rev-vdW-DF2 predicts that CHCCHCCH adsorbed on the Ir (100) facet has a d_min(C–Ir), adsorbate C to surface Ir of 2.05 Å, an intramolecular C–H bond length of the adsorbed species of 1.10 Å and a longest C-C bond length in the adsorbate of 1.48 Å.